Simulation summary

zinc-blende silicon carbide, In_C, q = +1, 2 unpaired spins, without phonon-carrier scattering
functional: HSE06 (partly with r²SCAN force constants) + T-matrix and Boltzmann transport
remark: the same calculation in r2SCAN missed its lab check on dopants that give free carriers; the defect's scattering is probably a little low; leaves out scattering by the defect's spin or reorientation; may not be converged in the phonon mesh; rough, as its electronic state depends on the k-points
threshold defect concentration (lowering the lattice thermal conductivity at 300 K by 10%): 1.3e+18 cm⁻³
threshold defect concentration (lowering the lattice thermal conductivity at 300 K by 50%): 2.2e+19 cm⁻³